First-principles data

We ran HSE06 on r²SCAN geometries on an O atom (bonded to 3 Ga; 2.31 Å from the defect) at interstitial H (charge -1; as a hydroxyl; nearest metals Ga at 2.3 Å, Zn at 2.4 Å, Ga at 2.7 Å, Ga at 2.8 Å and Zn at 2.9 Å) in a-Ga-Zn-O (cation ratio Ga:Zn = 1:2) (remark: such values missed their lab check; a learned potential made the glass; metals trap two of the electrons, and in HSE06 such forms are almost never as stable as charge +1) and found that its quadrupole coupling C_Q of ¹⁷O is 5.53 MHz. We ran HSE06 on r²SCAN geometries on an O atom (bonded to 3 In and 1 Ga; 3.44 Å from the defect) at an O vacancy (charge 0; the missing O was bonded to 2 In and 2 Zn; nearest metals Zn at 1.6 Å, In at 1.9 Å, In at 2.2 Å, Zn at 2.4 Å and In at 3.5 Å) in amorphous In-Ga-Zn oxide (In:Ga:Zn = 2:1:1) (remark: such values missed their lab check; a learned potential made the glass) and found that its quadrupole coupling C_Q of ¹⁷O is -3.64 MHz. When an O atom (bonded to 1 In, 1 Ga and 2 Zn; 3.23 Å from the defect) at interstitial H (charge -1; as H on metal; nearest metals Zn at 1.7 Å, Zn at 1.9 Å, In at 2.2 Å, Zn at 2.7 Å and Ga at 3.5 Å) in amorphous phase of In-Ga-Zn-O with 1:1:2 cation stoichiometry is calculated with r2SCAN (remark: such values missed their lab check; a learned potential made the glass; usually not the lowest form at this charge), the quadrupole coupling C_Q of ¹⁷O is 3.71 MHz and the field-gradient asymmetry η is 0.48. When an O atom (bonded to 2 In and 2 Zn; 3.29 Å from the defect) at interstitial H (charge -1; as a hydroxyl; nearest metals Zn at 2.4 Å, Zn at 2.5 Å, Zn at 2.6 Å, Zn at 2.6 Å and Zn at 2.7 Å) in a-In-Zn-O (cation ratio In:Zn = 1:3) is calculated with r2SCAN (remark: such values missed their lab check; a learned potential made the glass; it may ionize in a larger cell; metals trap two of the electrons, and in HSE06 such forms are almost never as stable as charge +1), the quadrupole coupling C_Q of ¹⁷O is -2.50 MHz and the field-gradient asymmetry η is 0.35. We ran HSE06 on r²SCAN geometries on an O atom (bonded to 1 In, 2 Ga and 1 Zn; 2.77 Å from the defect) at an O vacancy holding two H (charge 0; as two H on metals; the missing O was bonded to 3 Ga; nearest metals Ga at 1.6 Å, Ga at 2.1 Å, Ga at 2.8 Å, Ga at 2.9 Å and Zn at 3.3 Å) in melt-quenched amorphous InGaZnO$_{4}$ (quench rate 3 K/ps) (remark: such values missed their lab check; a learned potential made the glass; includes a lasting rearrangement of the glass; the sign means little, as η is near 1) and found that its quadrupole coupling C_Q of ¹⁷O is -2.82 MHz. We ran LAK on r²SCAN geometries on an O atom (bonded to 1 In and 2 Ga; 3.75 Å from the defect) at an O vacancy (charge +2; the missing O was bonded to 1 In and 2 Ga; nearest metals Ga at 1.7 Å, Ga at 2.1 Å, In at 2.8 Å, Zn at 3.0 Å and Ga at 3.4 Å) in amorphous phase of In-Ga-Zn-O with 1:4:1 cation stoichiometry (remark: such values missed their lab check; a learned potential made the glass) and found that its quadrupole coupling C_Q of ¹⁷O is 4.91 MHz. We ran r2SCAN on an O atom (bonded to 3 In and 1 Zn at 2.08 to 2.15 Å) in amorphous phase of In-Ga-Zn-O with 5:1:3 cation stoichiometry (non-defective cell, melt-quench realization 4) (remark: such values missed their lab check; a learned potential made the glass) and found that its quadrupole coupling C_Q of ¹⁷O is 1.69 MHz and its field-gradient asymmetry η is 0.83. When an O atom (bonded to 2 In, 1 Ga and 1 Zn at 1.84 to 2.36 Å) in amorphous In-Ga-Zn oxide (In:Ga:Zn = 3:1:2) (defect-free, quenched sample 2) is calculated with LAK on r²SCAN geometries (remark: such values missed their lab check; a learned potential made the glass), the quadrupole coupling C_Q of ¹⁷O is 3.13 MHz. When an O atom (bonded to 1 Ga and 3 Zn; 3.99 Å from the defect) at an O vacancy holding two H (charge +2; as one H on metal and a hydroxyl; the missing O was bonded to 1 In, 1 Ga and 2 Zn; nearest metals Ga at 1.9 Å, Zn at 2.0 Å, Zn at 2.2 Å, In at 3.1 Å and Ga at 3.5 Å) in amorphous phase of In-Ga-Zn-O with 1:3:6 cation stoichiometry is calculated with r2SCAN (remark: such values missed their lab check; a learned potential made the glass), the quadrupole coupling C_Q of ¹⁷O is 3.23 MHz and the field-gradient asymmetry η is 0.42. We ran r2SCAN on an O atom (bonded to 2 In and 1 Zn at 1.98 to 2.06 Å) in amorphous In-Ga-Zn oxide (In:Ga:Zn = 2:2:1) (defect-free, quenched sample 2) (remark: such values missed their lab check; a learned potential made the glass) and found that its quadrupole coupling C_Q of ¹⁷O is 5.26 MHz and its field-gradient asymmetry η is 0.17. We ran r2SCAN on an O atom (bonded to 2 In and 1 Zn; 3.83 Å from the defect) at interstitial H (charge +1; as a hydroxyl; nearest metals Zn at 2.3 Å, In at 2.4 Å, In at 2.5 Å, Zn at 2.6 Å and In at 3.0 Å) in amorphous In-Ga-Zn oxide (In:Ga:Zn = 5:1:6) (remark: such values missed their lab check; a learned potential made the glass) and found that its quadrupole coupling C_Q of ¹⁷O is 5.08 MHz and its field-gradient asymmetry η is 0.65. We ran r²SCAN with semicore states on an O atom (bonded to 1 In and 2 Zn at 1.92 to 2.04 Å) in amorphous phase of In-Ga-Zn-O with 4:1:1 cation stoichiometry (non-defective cell, melt-quench realization 3) (remark: such values missed their lab check; a learned potential made the glass; the sign means little, as η is near 1) and found that its quadrupole coupling C_Q of ¹⁷O is -4.02 MHz. We ran HSE06 on r²SCAN geometries on an O atom (bonded to 2 Ga and 1 Zn; 2.84 Å from the defect) at interstitial H (charge +1; as a hydroxyl; nearest metals Zn at 2.4 Å, Zn at 2.5 Å, Zn at 2.7 Å, Ga at 3.1 Å and Ga at 3.1 Å) in amorphous phase of In-Ga-Zn-O with 1:2:1 cation stoichiometry (remark: such values missed their lab check; a learned potential made the glass) and found that its quadrupole coupling C_Q of ¹⁷O is 5.13 MHz. When an O atom (bonded to 2 In and 2 Zn; 3.45 Å from the defect) at interstitial H (charge +1; as a hydroxyl; nearest metals Zn at 2.5 Å, Zn at 2.5 Å, Zn at 2.6 Å, Zn at 2.7 Å and Zn at 2.8 Å) in a-In-Zn-O (cation ratio In:Zn = 1:5) is calculated with HSE06 on r²SCAN geometries (remark: such values missed their lab check; a learned potential made the glass; includes a lasting rearrangement of the glass), the quadrupole coupling C_Q of ¹⁷O is 3.36 MHz. We ran r2SCAN on an O atom (bonded to 4 Zn at 1.94 to 2.06 Å) in a-Ga-Zn-O (cation ratio Ga:Zn = 1:5) (non-defective cell, melt-quench realization 1) (remark: such values missed their lab check; a learned potential made the glass) and found that its quadrupole coupling C_Q of ¹⁷O is -2.76 MHz and its field-gradient asymmetry η is 0.77. We ran LAK on r²SCAN geometries on an O atom (bonded to 1 In and 2 Ga; 3.63 Å from the defect) at interstitial H (charge -1; as H on metal; nearest metals In at 1.8 Å, Ga at 2.3 Å, Ga at 2.9 Å, In at 3.0 Å and Ga at 3.2 Å) in a-In-Ga-O (cation ratio In:Ga = 1:1) (remark: such values missed their lab check; a learned potential made the glass; usually not the lowest form at this charge) and found that its quadrupole coupling C_Q of ¹⁷O is 6.47 MHz. When an O atom (bonded to 2 In and 1 Zn; 3.98 Å from the defect) at an O vacancy holding one H (charge -1; as H on metal; the missing O was bonded to 3 In; nearest metals In at 1.5 Å, In at 2.1 Å, In at 2.4 Å, Zn at 2.4 Å and In at 3.6 Å) in a-In-Zn-O (cation ratio In:Zn = 2:1) is calculated with HSE06 on r²SCAN geometries (remark: such values missed their lab check; a learned potential made the glass; it may ionize in a larger cell; metals trap two of the electrons, and in HSE06 such forms are almost never as stable as charge +1; includes a lasting rearrangement of the glass), the quadrupole coupling C_Q of ¹⁷O is -3.94 MHz. We ran HSE06 on r²SCAN geometries on an O atom (of a hydroxyl; neighbours Ga at 2.08 Å (which has 6 O), Ga at 2.09 Å (6 O), In at 2.26 Å (4 O); H at 0.969 Å; 0.97 Å from the defect) at interstitial H (charge -1; as a hydroxyl; nearest metals Ga at 2.3 Å, Ga at 2.5 Å, In at 2.7 Å, Ga at 2.9 Å and In at 3.1 Å) in a-In-Ga-O (cation ratio In:Ga = 1:2) (remark: such values missed their lab check; a learned potential made the glass; metals trap two of the electrons, and in HSE06 such forms are almost never as stable as charge +1) and found that its quadrupole coupling C_Q of ¹⁷O is -6.26 MHz and its field-gradient asymmetry η is 0.25. We ran LAK on r²SCAN geometries on an O atom (bonded to 3 Ga at 1.85 to 2.01 Å) in amorphous Ga-Zn oxide (Ga:Zn = 1:1) (defect-free, quenched sample 2) (remark: such values missed their lab check; a learned potential made the glass) and found that its quadrupole coupling C_Q of ¹⁷O is 5.82 MHz. When an O atom (bonded to 3 In and 1 Zn at 2.04 to 2.34 Å) in amorphous In-Ga-Zn oxide (In:Ga:Zn = 4:2:3) (defect-free, quenched sample 4) is calculated with r2SCAN (remark: such values missed their lab check; a learned potential made the glass), the quadrupole coupling C_Q of ¹⁷O is -0.72 MHz and the field-gradient asymmetry η is 0.60. We ran r2SCAN on an O atom (bonded to 1 In, 1 Ga and 1 Zn; 3.93 Å from the defect) at interstitial H (charge +1; as a hydroxyl; nearest metals Ga at 2.4 Å, Zn at 2.5 Å, Zn at 2.8 Å, Zn at 2.9 Å and Zn at 2.9 Å) in amorphous phase of In-Ga-Zn-O with 1:3:2 cation stoichiometry (remark: such values missed their lab check; a learned potential made the glass) and found that its quadrupole coupling C_Q of ¹⁷O is 4.95 MHz and its field-gradient asymmetry η is 0.42. When an O atom (bonded to 4 In; 3.02 Å from the defect) at an O vacancy (charge +2; the missing O was bonded to 4 In and 1 Zn; nearest metals Zn at 2.2 Å, In at 2.5 Å, In at 2.6 Å, In at 2.7 Å and In at 2.8 Å) in a-In-Zn-O (cation ratio In:Zn = 5:1) is calculated with HSE06 on r²SCAN geometries (remark: such values missed their lab check; a learned potential made the glass), the quadrupole coupling C_Q of ¹⁷O is -2.12 MHz. When an O atom (bonded to 3 Ga; 2.88 Å from the defect) at an O vacancy holding one H (charge +1; as H on metal; the missing O was bonded to 2 Ga and 1 Zn; nearest metals Ga at 1.8 Å, Zn at 2.2 Å, Ga at 2.8 Å, Ga at 3.1 Å and Ga at 3.3 Å) in a-Ga-Zn-O (cation ratio Ga:Zn = 2:1) is calculated with r2SCAN (remark: such values missed their lab check; a learned potential made the glass), the quadrupole coupling C_Q of ¹⁷O is 6.14 MHz and the field-gradient asymmetry η is 0.31. We ran LAK on r²SCAN geometries on an O atom (bonded to 2 In and 1 Zn; 2.91 Å from the defect) at interstitial H (charge -1; as H on metal; nearest metals In at 1.7 Å, Zn at 2.8 Å, In at 3.1 Å, Ga at 3.2 Å and Ga at 3.2 Å) in amorphous phase of In-Ga-Zn-O with 3:2:1 cation stoichiometry (remark: such values missed their lab check; a learned potential made the glass; usually not the lowest form at this charge; the sign means little, as η is near 1) and found that its quadrupole coupling C_Q of ¹⁷O is 4.14 MHz. We ran HSE06 on r²SCAN geometries on an O atom (neighbours Ga at 1.82 Å (which has 4 O), Ga at 1.93 Å (6 O), Ga at 1.98 Å (4 O); 2.76 Å from the defect) at interstitial H (charge -1; as H on metal; nearest metals Ga at 1.7 Å, In at 2.0 Å, Ga at 3.1 Å, Ga at 3.2 Å and Ga at 3.2 Å) in amorphous In-Ga oxide (In:Ga = 1:5) (remark: such values missed their lab check; a learned potential made the glass; usually not the lowest form at this charge; includes a lasting rearrangement of the glass) and found that its quadrupole coupling C_Q of ¹⁷O is 4.99 MHz and its field-gradient asymmetry η is 0.32. When an O atom (neighbours In at 2.14 Å (which has 6 O), In at 2.16 Å (6 O), In at 2.17 Å (6 O); 3.02 Å from the defect) at interstitial H (charge -1; as H on metal; nearest metals Zn at 1.7 Å, In at 1.8 Å, In at 3.1 Å, Zn at 3.1 Å and In at 3.3 Å) in a-In-Zn-O (cation ratio In:Zn = 1:1) is calculated with r2SCAN (remark: such values missed their lab check; a learned potential made the glass; usually not the lowest form at this charge; includes a lasting rearrangement of the glass), the quadrupole coupling C_Q of ¹⁷O is 3.57 MHz and the field-gradient asymmetry η is 0.66. We ran HSE06 on r²SCAN geometries on an O atom (bonded to 4 In; 3.19 Å from the defect) at an O vacancy holding one H (charge -1; as H on metal; the missing O was bonded to 1 In and 2 Ga; nearest metals Ga at 1.8 Å, In at 2.0 Å, Ga at 2.7 Å, Ga at 3.0 Å and Ga at 3.5 Å) in a-In-Ga-O (cation ratio In:Ga = 3:1) (remark: such values missed their lab check; a learned potential made the glass; it may ionize in a larger cell; metals trap two of the electrons, and in HSE06 such forms are almost never as stable as charge +1) and found that its quadrupole coupling C_Q of ¹⁷O is -3.38 MHz. When an O atom (bonded to 2 Ga and 2 Zn; 2.65 Å from the defect) at an O vacancy holding two H (charge +2; as one H on metal and a hydroxyl; the missing O was bonded to 1 In and 2 Ga; nearest metals Ga at 2.0 Å, In at 2.0 Å, Ga at 2.5 Å, Zn at 3.5 Å and Ga at 3.5 Å) in amorphous In-Ga-Zn oxide (In:Ga:Zn = 2:3:1) is calculated with r2SCAN (remark: such values missed their lab check; a learned potential made the glass), the quadrupole coupling C_Q of ¹⁷O is -1.93 MHz and the field-gradient asymmetry η is 0.51. We ran r2SCAN on an O atom (bonded to 3 Ga at 1.87 to 1.96 Å) in a-Ga-Zn-O (cation ratio Ga:Zn = 5:1) (non-defective cell, melt-quench realization 1) (remark: such values missed their lab check; a learned potential made the glass) and found that its quadrupole coupling C_Q of ¹⁷O is 5.41 MHz and its field-gradient asymmetry η is 0.18.